Computed values

surface reaction Ni(CH₂CHCH₂)₂* + H* → Ni(CH₂CHCH₂)* + CH₃CHCH₂* on the Al-terminated NiAl(100) surface by harmonic transition-state theory on RPBE//rev-vdW-DF2 (remark: only an estimate, as no saddle converged) → log10(k_f/s⁻¹) at 200 °C, per site at unit coverages 4.8, log10(k_f/s⁻¹) at 300 °C, per site at unit coverages 6.5, log10(k_f/s⁻¹) at 400 °C, per site at unit coverages 7.7, log10 of the reverse rate constant in s⁻¹ at 300 °C, per site at unit coverages -2.9
(1̄01) twin-boundary diffusion of the O vacancy in monoclinic HfO₂, charge 0 by r2SCAN (remark: this method missed its lab check; not relaxed in its magnetic state) → ΔE_m ([010]) 2.12 eV, lowest activation energy for migration along the boundary minus that in the bulk -0.15 eV, migration barrier in the easiest direction minus the bulk's, plus the segregation energy -0.32 eV
reaction Ru(acac)2* → Ru(acac)* + acac* on Al-terminated RuAl(100) precovered with 7.4 Al per nm², 1.61 nm² cell, acac: acetylacetonate by r2SCAN+rVV10//rev-vdW-DF2 (remark: this method puts whole depositions too far uphill; the surface itself rearranges) → ΔE_rxn (species adsorbed separately) -0.99 eV
zincblende GaP in F4̄3m, Ti on the Ga site (Ti_Ga), charge +1, atom: Ga with 4 P at 2.35 to 2.39 Å, 3.9 Å from the defect by r2SCAN ΔSCF (remark: such values missed their lab check, which had only other elements; one k-point can split like atoms by about 0.3 eV) → Ga 2p XPS chemical shift relative to the defect-free host 0.31 eV, initial-state term of ΔE_B(Ga 2p) (defective minus perfect crystal) 0.33 eV, final-state relaxation contribution to the Ga 2p BE shift from the perfect-lattice value -0.02 eV
wurtzite GaN, In–H defect pair (In_Ga–Hᵢ), in its lowest form at each charge by r2SCAN (remark: not checked against measurements) → relaxation volume for q = -1, E_F at the VBM 11.2 Å³, relaxation volume in charge state -1 with the Fermi level at the conduction band minimum 5.5 Å³, ∂E^f/∂ε_biax, (001) plane, tensile ε > 0, q = -1, E_F = VBM -152 meV/%, rate of change of the formation energy with uniaxial-stress tensile strain along [100], q = -1, Fermi energy at the valence band edge, lowest value over orientations -54 meV/%, maximum strain derivative of the defect formation energy over orientations, uniaxial tension along [100], charge state -1, Fermi level at the VBM -45 meV/%
splitting of SiH₂I₂* into SiHI₂* and H* on Si-terminated RhSi(011) in the MnP structure type, indexed with b < a < c, precovered by 12.6 Si per square nanometre, 1.58 nm² cell by optB88-vdW//rev-vdW-DF2 (remark: the same calculation in rev-vdW-DF2 missed its lab check on clean surfaces' barriers; the search may have missed a lower arrangement of the layer) → forward activation barrier from the adsorbed reactant 0.34 eV, activation barrier for the back reaction starting from separately adsorbed products 1.13 eV, TS energy vs. gas-phase reactant -0.41 eV
Si(100)-(2×1) with every dimer capped by one NH₂ and one H, the NH₂ groups aligned on one side of the row, C atom (bonded to 3 H and C; one of 3 alike) of intact adsorbed AlEt3, coverage 0.85 per nm² by PBEsol ΔSCF on r2SCAN+rVV10 geometries (remark: its lab check passed, but had no case like this) → C 1s binding energy (referenced to the vacuum level of the adsorbate-free surface, calibrated to one measured line) 288.53 eV
MgZnSe2 in P-4m2, Ta on Mg's site, an ordered alloy by DD-RSH-CAM (remark: spin-orbit coupling matters here, and is left out; less sure for a partly filled d or f shell) → charge-state transition level (+3/+2) referenced to the VBM 0.79 eV, charge-state transition level (+3/+2) under the CBM 2.96 eV, charge-state transition level (+2/+1) referenced to the VBM 1.52 eV, charge-state transition level (+2/+1) under the CBM 2.24 eV, charge-state transition level (+1/0) referenced to the VBM 3.23 eV, charge-state transition level (+1/0) under the CBM 0.52 eV
Sb_Se defect in a free-standing GaSe monolayer by HSE06 (remark: such values missed their lab check) → charge-state transition level (+1/0) referenced to the VBM 0.42 eV, charge-state transition level (+1/0) under the CBM 2.43 eV, (+1/0) charge transition level relative to the vacuum level -5.89 eV, charge-state transition level (0/-1) referenced to the VBM 1.10 eV, charge-state transition level (0/-1) under the CBM 1.74 eV, (0/-1) charge transition level relative to the vacuum level -5.21 eV
4H-SiC in P63mc, P on Si's site next to vanadium (V, which isn't a vacancy) on Si's site, 4H polytype, charge +1, spin 1/2, on the quasi-cubic site of Si and the quasi-cubic site of Si, about C1 symmetry, nucleus: Si with 4 C at 1.87 to 1.89 Å, 3.1 Å from the atom with the most spin by HSE06 (remark: the isotropic part lacks core polarization) → ²⁹Si A-tensor principal component of least magnitude -22.9 MHz, median-magnitude eigenvalue of A(²⁹Si) -23.3 MHz, ²⁹Si principal hyperfine coupling constant of largest magnitude -29.1 MHz
hydroxylated anatase TiO₂(001) surface (4.7 terminal OH/nm²), Cl atom (bonded to Ti, and to Ti of the surface; accepting an H bond from O; one of 2 alike) of intact adsorbed TiCl4, coverage 0.78 per nm² by r2SCAN on r2SCAN+rVV10 geometries (remark: the real surface's full reconstruction is left out; a bond of the surface opens) → net Bader charge of the chlorine atom in the ground state -0.64 e, Bader charge of Cl with the core hole (hole charge included) 0.03 e, adsorbate Bader electron gain in the core-hole state (overstates charge transfer) 0.20, range (max − min) of Cl 2p3/2 shifts over like atoms in the initial-state approximation 0.06 eV
wurtzite-structure GaN containing 12.5 at.% magnesium and 12.5 at.% tin relative to total cations, stress-free, one quasi-random Ga36Mg6Sn6N48 cell, lowest unconstrained path found for polarization reversal in 48 formula units by HSE06 on r2SCAN+rVV10 geometries (remark: not checked against measurements) → energy barrier for polarization reversal 91.5 meV per formula unit